Calculated properties

With HSE06 (partly with r2SCAN force constants) + T-matrix and Boltzmann transport, we obtain for the point defect Y(Zn) in ZnInGaO4 (IGZO) (R3m) (ordered host, 1×10²⁰ defects per cm³ in charge state +1, excluding free-carrier scattering) (remark: the same calculation in r2SCAN missed its lab check on dopants that give free carriers; the real, disordered material conducts heat much less well) a mean phonon-defect scattering rate τ⁻¹ at 1.5 THz from the mass perturbation VM alone of 0.076 ns⁻¹.